Ni₁₃Pt₂ [P-1, No. 2] by DFT (r2SCAN) → heat of formation 0.04 eV/atom
Sc3As2 [Pnma] by DFT (r2SCAN) → heat of formation -1.31 eV/atom
half-Heusler MgNiSb [F-43m] by r²SCAN+rVV10 → heat of formation -0.43 eV/atom
Heusler Ru₂NbGa [Fm-3m, No. 225] by DFT (r2SCAN) → heat of formation -0.59 eV/atom